First-principles data

LAK on r²SCAN geometries run on a-InGaZnO (In:Ga:Zn = 1:1:2), Zn atom (neighbours O at 1.94, 1.97, 1.98 and 2.07 Å; nearest metal Zn at 2.77 Å; 4.98 Å from the defect) at an O vacancy (charge +1; the missing O was bonded to 1 Ga and 2 Zn; nearest metals Ga at 1.9 Å, Zn at 2.1 Å, Zn at 2.5 Å, Zn at 3.2 Å and Ga at 3.3 Å) (remark: a learned potential made the glass; this form is never the stable one in HSE06) finished: integrated s spin density within the atom's PAW sphere = 0.002 electrons, α minus β p-electron population in the atom's PAW sphere = 0.002 electrons, d contribution to the atomic spin moment inside the PAW sphere = 0.003 electrons
HSE06 on r²SCAN geometries run on amorphous Ga-Zn-O with Ga:Zn = 2:1, O atom (neighbours Zn at 1.87 Å (which has 5 O), Zn at 1.89 Å (4 O), Zn at 1.93 Å (4 O); 2.31 Å from the defect) at interstitial H (charge 0; as H on metal; nearest metals Zn at 1.8 Å, Zn at 1.9 Å, Zn at 2.8 Å, Zn at 3.1 Å and Ga at 3.3 Å) (remark: a learned potential made the glass; this form is never the stable one in HSE06) finished: integrated s spin density within the atom's PAW sphere = 0.008 electrons, α minus β p-electron population in the atom's PAW sphere = 0.187 electrons
DFT (r2SCAN) run on amorphous In-Ga-O with In:Ga = 1:5, O atom (neighbours Ga at 1.89 Å (which has 3 O), Ga at 2.03 Å (5 O), In at 2.29 Å (6 O); 2.49 Å from the defect) at an O vacancy (charge +1; the missing O was bonded to 3 Ga; nearest metals Ga at 1.6 Å, Ga at 1.8 Å, Ga at 2.1 Å, Ga at 3.2 Å and Ga at 3.9 Å) (remark: a learned potential made the glass; this form is never the stable one in HSE06) finished: integrated s spin density within the atom's PAW sphere = 0.006 electrons, α minus β p-electron population in the atom's PAW sphere = 0.074 electrons
HSE06 on r²SCAN geometries run on amorphous InGaZnO4 (cooled at 270 K/ps), In atom (neighbours O at 2.04, 2.09, 2.10, 2.18 and 2.33 Å; nearest metal Ga at 2.98 Å; 4.19 Å from the defect) at an O vacancy (charge +1; the missing O was bonded to 2 In and 1 Ga; nearest metals Ga at 2.0 Å, In at 2.3 Å, In at 2.6 Å, Zn at 2.8 Å and In at 3.1 Å) (remark: a learned potential made the glass; this form is never the stable one in HSE06) finished: integrated s spin density within the atom's PAW sphere = 0.006 electrons, α minus β p-electron population in the atom's PAW sphere = 0.002 electrons, d contribution to the atomic spin moment inside the PAW sphere = 0.000 electrons
HSE06 on r²SCAN geometries run on amorphous In-Ga-Zn oxide (In:Ga:Zn = 5:1:6), O atom (neighbours Zn at 1.95 Å (which has 4 O), Zn at 1.98 Å (5 O), Zn at 2.03 Å (4 O), In at 2.17 Å (5 O); 2.93 Å from the defect) at an O vacancy (charge +1; the missing O was bonded to 1 In, 1 Ga and 2 Zn; nearest metals Ga at 1.6 Å, In at 2.1 Å, Zn at 2.2 Å, Zn at 2.9 Å and Zn at 2.9 Å) (remark: a learned potential made the glass; it may ionize in a larger cell; this form is never the stable one in HSE06) finished: integrated s spin density within the atom's PAW sphere = 0.007 electrons, α minus β p-electron population in the atom's PAW sphere = 0.069 electrons
DFT (r2SCAN) run on amorphous Ga-Zn-O with Ga:Zn = 5:1, Ga atom (neighbours O at 1.80, 1.85 and 1.87 Å; nearest metal Ga at 2.74 Å; 1.58 Å from the defect) at an O vacancy (charge +1; the missing O was bonded to 3 Ga and 1 Zn; nearest metals Ga at 1.6 Å, Ga at 1.9 Å, Zn at 2.6 Å, Ga at 2.8 Å and Ga at 3.6 Å) (remark: a learned potential made the glass; this form is never the stable one in HSE06) finished: integrated s spin density within the atom's PAW sphere = 0.036 electrons, α minus β p-electron population in the atom's PAW sphere = 0.071 electrons, d contribution to the atomic spin moment inside the PAW sphere = 0.023 electrons
HSE06 on r²SCAN geometries run on a-InGaZnO (In:Ga:Zn = 1:3:6), In atom (neighbours O at 2.07, 2.16, 2.29 and 2.63 Å; nearest metal Zn at 3.20 Å; 2.04 Å from the defect) with the most spin in its sphere at an O vacancy (charge +1; the missing O was bonded to 1 In and 2 Zn; nearest metals In at 2.0 Å, Zn at 2.5 Å, Zn at 2.9 Å, Zn at 2.9 Å and Zn at 3.0 Å) (remark: a learned potential made the glass; it may ionize in a larger cell; this form is never the stable one in HSE06) finished: integrated s spin density within the atom's PAW sphere = 0.217 electrons, α minus β p-electron population in the atom's PAW sphere = 0.077 electrons, d contribution to the atomic spin moment inside the PAW sphere = 0.000 electrons
HSE06 on r²SCAN geometries run on amorphous In-Ga-O with In:Ga = 1:1, H atom (neighbours Ga at 1.92 Å (which has 4 O); nearest O at 2.11 and 2.18 Å) with the most spin in its sphere at interstitial H (charge 0; as H on metal; nearest metals Ga at 1.9 Å, Ga at 2.5 Å, In at 2.7 Å, Ga at 2.7 Å and In at 2.7 Å) (remark: a learned potential made the glass; this form is never the stable one in HSE06) finished: integrated s spin density within the atom's PAW sphere = 0.300 electrons
DFT (r2SCAN) run on Ga2O3 in the amorphous state, H atom (neighbours Ga at 1.58 Å (which has 3 O); nearest O at 2.79 and 2.94 Å) at an O vacancy holding one H (charge 0; as H on metal; the missing O was bonded to 3 Ga; nearest metals Ga at 1.9 Å, Ga at 2.0 Å, Ga at 2.4 Å, Ga at 3.4 Å and Ga at 3.6 Å) (remark: a learned potential made the glass; it may ionize in a larger cell; this form is never the stable one in HSE06) finished: integrated s spin density within the atom's PAW sphere = -0.009 electrons
HSE06 on r²SCAN geometries run on amorphous In-Zn-O with In:Zn = 1:5, In atom (neighbours O at 2.09, 2.13, 2.16, 2.18 and 2.21 Å; nearest metal Zn at 2.97 Å; 4.91 Å from the defect) at an O vacancy (charge +1; the missing O was bonded to 1 In and 4 Zn; nearest metals Zn at 2.0 Å, Zn at 2.0 Å, Zn at 2.0 Å, In at 2.5 Å and Zn at 2.7 Å) (remark: a learned potential made the glass; it may ionize in a larger cell; this form is never the stable one in HSE06) finished: integrated s spin density within the atom's PAW sphere = 0.002 electrons, α minus β p-electron population in the atom's PAW sphere = 0.000 electrons, d contribution to the atomic spin moment inside the PAW sphere = 0.000 electrons
HSE06 on r²SCAN geometries run on a-InGaZnO (In:Ga:Zn = 2:3:1), O atom (neighbours Ga at 1.85 Å (which has 5 O), Zn at 2.01 Å (5 O), In at 2.20 Å (5 O), In at 2.26 Å (6 O); 2.84 Å from the defect) at an O vacancy (charge +1; the missing O was bonded to 2 In and 2 Ga; nearest metals Ga at 1.9 Å, In at 2.0 Å, In at 2.6 Å, Ga at 2.7 Å and Zn at 3.0 Å) (remark: a learned potential made the glass; this form is never the stable one in HSE06) finished: integrated s spin density within the atom's PAW sphere = 0.006 electrons, α minus β p-electron population in the atom's PAW sphere = 0.055 electrons
DFT (r2SCAN) run on a-InGaZnO (In:Ga:Zn = 1:3:2), In atom (neighbours O at 2.03, 2.03, 2.04 and 2.09 Å; nearest metal Zn at 2.91 Å; 4.6 Å from the defect) at an O vacancy (charge +1; the missing O was bonded to 2 Ga and 1 Zn; nearest metals Ga at 1.9 Å, Ga at 1.9 Å, Zn at 2.8 Å, Ga at 3.2 Å and Ga at 3.3 Å) (remark: a learned potential made the glass; this form is never the stable one in HSE06) finished: integrated s spin density within the atom's PAW sphere = 0.001 electrons, α minus β p-electron population in the atom's PAW sphere = 0.003 electrons, d contribution to the atomic spin moment inside the PAW sphere = 0.001 electrons